Simulation summary

At the LAK on r²SCAN geometries level, an O atom (bonded to 4 Zn at 1.93 to 1.99 Å) in amorphous ternary oxide containing indium and zinc in a mole ratio of 1 to 5 (quenched sample no. 6, free of defects) (remark: such values missed their lab check; a learned potential made the glass) shows a ¹⁷O quadrupolar coupling constant C_Q of 3.32 MHz.
According to r2SCAN meta-GGA, an O atom (bonded to 1 In and 2 Zn; 2.72 Å from the defect) at an O vacancy (charge +2; the missing O was bonded to 2 Ga and 2 Zn; nearest metals Ga at 1.9 Å, Zn at 2.4 Å, Ga at 2.4 Å, Zn at 2.5 Å and Zn at 3.6 Å) in a-In–Ga–Zn–O with cation ratio In:Ga:Zn = 2:1:3 (remark: such values missed their lab check; a learned potential made the glass; includes a lasting rearrangement of the glass) has a ¹⁷O quadrupolar coupling constant C_Q of 4.52 MHz and an asymmetry parameter of the nuclear quadrupole interaction of 0.43.
At the HSE06 on r²SCAN geometries level, an O atom (bonded to 3 In and 1 Ga; 3.37 Å from the defect) at an O vacancy (charge +2; the missing O was bonded to 3 In; nearest metals In at 2.2 Å, In at 2.3 Å, In at 2.5 Å, In at 3.4 Å and In at 3.4 Å) in amorphous ternary oxide containing indium and gallium in a mole ratio of 2 to 1 (remark: such values missed their lab check; a learned potential made the glass) shows a ¹⁷O quadrupolar coupling constant C_Q of -3.73 MHz.
At the HSE06 on r²SCAN geometries level, an O atom (bonded to 3 Ga; 2.97 Å from the defect) at an O vacancy (charge +2; the missing O was bonded to 3 Ga; nearest metals Ga at 2.1 Å, Ga at 2.1 Å, Ga at 2.6 Å, Ga at 2.8 Å and Zn at 2.9 Å) in amorphous Ga-Zn oxide (Ga:Zn = 2:1) (remark: such values missed their lab check; a learned potential made the glass) shows a ¹⁷O quadrupolar coupling constant C_Q of 6.03 MHz.
At the r2SCAN meta-GGA level, an O atom (bonded to 2 In and 1 Zn; 2.50 Å from the defect) at interstitial H (charge -1; as H on metal; nearest metals In at 1.8 Å, In at 1.9 Å, Zn at 2.2 Å, Zn at 3.5 Å and In at 3.5 Å) in amorphous ternary oxide containing indium and zinc in a mole ratio of 5 to 1 (remark: such values missed their lab check; a learned potential made the glass; usually not the lowest form at this charge) shows a ¹⁷O quadrupolar coupling constant C_Q of 2.98 MHz and an asymmetry parameter of the nuclear quadrupole interaction of 0.80.
According to LAK on r²SCAN geometries, an O atom (neighbours Ga at 1.93 Å (which has 4 O), In at 2.04 Å (4 O), In at 2.20 Å (5 O), In at 2.50 Å (5 O); 2.03 Å from the defect) at an O vacancy (charge +2; the missing O was bonded to 1 In, 1 Ga and 1 Zn; nearest metals Ga at 2.1 Å, Zn at 2.1 Å, In at 2.2 Å, Ga at 3.1 Å and Ga at 3.3 Å) in a-In–Ga–Zn–O with cation ratio In:Ga:Zn = 3:2:1 (remark: such values missed their lab check; a learned potential made the glass) has a ¹⁷O quadrupolar coupling constant C_Q of 2.35 MHz and an asymmetry parameter of the nuclear quadrupole interaction of 0.45.
According to LAK on r²SCAN geometries, an O atom (bonded to 3 Ga at 1.84 to 2.01 Å) in amorphous ternary oxide containing indium and gallium in a mole ratio of 1 to 2 (quenched sample no. 4, free of defects) (remark: such values missed their lab check; a learned potential made the glass) has a ¹⁷O quadrupolar coupling constant C_Q of 4.91 MHz.
According to r²SCAN with semicore states, an O atom (bonded to 3 Ga at 1.88 to 1.89 Å) (the lower in coupling of 2 such) in amorphous ternary oxide containing gallium and zinc in a mole ratio of 5 to 1 (quenched sample no. 6, free of defects) (remark: such values missed their lab check; a learned potential made the glass) has a ¹⁷O quadrupolar coupling constant C_Q of 5.68 MHz.
At the LAK on r²SCAN geometries level, an O atom (bonded to 2 Ga and 1 Zn; to 2 Ga and 2 Zn without the defect; 3.10 Å from the defect) at interstitial H (charge -1; as a hydroxyl; nearest metals Ga at 2.5 Å, Zn at 2.6 Å, Zn at 2.7 Å, Zn at 2.8 Å and Ga at 2.8 Å) in amorphous ternary oxide containing gallium and zinc in a mole ratio of 1 to 2 (remark: such values missed their lab check; a learned potential made the glass; metals trap two of the electrons, and in HSE06 such forms are almost never as stable as charge +1; the sign means little, as η is near 1) shows a ¹⁷O quadrupolar coupling constant C_Q of -3.26 MHz.
At the r2SCAN meta-GGA level, an O atom (bonded to 2 In, 1 Ga and 1 Zn; 2.81 Å from the defect) at an O vacancy holding one H (charge -1; as H on metal; the missing O was bonded to 1 In and 2 Ga; nearest metals Ga at 1.7 Å, Ga at 1.8 Å, In at 2.4 Å, Zn at 2.8 Å and Zn at 3.2 Å) in InGaZnO4 in the amorphous state (remark: such values missed their lab check; a learned potential made the glass; metals trap two of the electrons, and in HSE06 such forms are almost never as stable as charge +1) shows a ¹⁷O quadrupolar coupling constant C_Q of 4.83 MHz and an asymmetry parameter of the nuclear quadrupole interaction of 0.31.
According to HSE06 on r²SCAN geometries, an O atom (bonded to 2 In and 2 Zn; 2.64 Å from the defect) at an O vacancy holding one H (charge +1; as H on metal; the missing O was bonded to 3 In; nearest metals In at 2.0 Å, In at 2.3 Å, In at 2.4 Å, In at 3.1 Å and In at 3.2 Å) in amorphous ternary oxide containing indium and zinc in a mole ratio of 2 to 1 (remark: such values missed their lab check; a learned potential made the glass; the structure isn't a minimum in HSE06) has a ¹⁷O quadrupolar coupling constant C_Q of -2.61 MHz.
At the r2SCAN meta-GGA level, an O atom (neighbours Ga at 1.92 Å (which has 4 O), Ga at 2.00 Å (5 O), In at 2.32 Å (6 O), In at 2.34 Å (6 O); 2.5 Å from the defect) at an O vacancy (charge +2; the missing O was bonded to 3 In and 1 Ga; nearest metals In at 2.0 Å, In at 2.0 Å, Ga at 2.2 Å, In at 2.6 Å and Ga at 3.7 Å) in amorphous In-Ga oxide (In:Ga = 3:1) (remark: such values missed their lab check; a learned potential made the glass) shows a ¹⁷O quadrupolar coupling constant C_Q of 2.72 MHz and an asymmetry parameter of the nuclear quadrupole interaction of 0.60.
At the LAK on r²SCAN geometries level, an O atom (bonded to 3 Ga; 3.40 Å from the defect) at interstitial H (charge -1; as H on metal; nearest metals Ga at 1.7 Å, In at 1.8 Å, Ga at 2.3 Å, In at 2.8 Å and Ga at 3.6 Å) in amorphous ternary oxide containing indium and gallium in a mole ratio of 1 to 5 (remark: such values missed their lab check; a learned potential made the glass; usually not the lowest form at this charge) shows a ¹⁷O quadrupolar coupling constant C_Q of 5.62 MHz.
At the r2SCAN meta-GGA level, an O atom (bonded to 1 In and 2 Ga; 2.55 Å from the defect) at interstitial H (charge -1; as H on metal; nearest metals In at 1.9 Å, In at 1.9 Å, Ga at 3.2 Å, Ga at 3.3 Å and Ga at 3.3 Å) in a-In–Ga–Zn–O with cation ratio In:Ga:Zn = 3:1:1 (remark: such values missed their lab check; a learned potential made the glass; usually not the lowest form at this charge) shows a ¹⁷O quadrupolar coupling constant C_Q of 3.81 MHz and an asymmetry parameter of the nuclear quadrupole interaction of 0.43.
According to r2SCAN meta-GGA, an O atom (bonded to 1 In, 1 Ga and 2 Zn; 3.37 Å from the defect) at interstitial H (charge +1; as a hydroxyl; nearest metals Ga at 2.4 Å, Zn at 2.6 Å, Zn at 2.6 Å, Ga at 2.8 Å and Zn at 3.1 Å) in a-In–Ga–Zn–O with cation ratio In:Ga:Zn = 1:3:6 (remark: such values missed their lab check; a learned potential made the glass) has a ¹⁷O quadrupolar coupling constant C_Q of 1.81 MHz and an asymmetry parameter of the nuclear quadrupole interaction of 0.79.
According to r2SCAN meta-GGA, an O atom (bonded to 3 Ga; 3.70 Å from the defect) at an O vacancy with one H 2.4 Å away (charge -1; as H on metal; the missing O was bonded to 4 Ga; the metals nearest to the vacant site are Ga at 1.2 Å, Ga at 1.5 Å, Ga at 3.2 Å, Ga at 3.4 Å and Ga at 3.4 Å) in Ga2O3 in the amorphous state (remark: such values missed their lab check; a learned potential made the glass; metals trap two of the electrons) has a ¹⁷O quadrupolar coupling constant C_Q of 5.62 MHz and an asymmetry parameter of the nuclear quadrupole interaction of 0.09.